First-principles data

Within transition-state theory on rev-vdW-DF2//r2SCAN+rVV10 (no better than guessing on published processes), the initial uptake of pentakis(dimethylamido)tantalum after the inhibitor (dimethylamino)trimethylsilane (100 Pa; a layer with a one-molecule gap in each cell wherever it stays) on bare Cu(111) as against amorphous SiO2 with 4.1 × 10¹⁴ OH/cm² (precursor partial pressure 10 Pa) (remark: this method missed its lab check on sticking probabilities; first steps on ideal surfaces, not a film's selectivity; one patch of a glass that a learned potential made; the slab has a lower form; this approach missed its lab check on selectivity; uptake on Cu(111) may be too high; uptake on SiO2 may be too high) is found to have a log10 uptake rate on Cu(111) minus log10 uptake rate on SiO2 at 150 °C of 10.7 and a log10 uptake rate on Cu(111) minus log10 uptake rate on SiO2 at 250 °C of 9.2.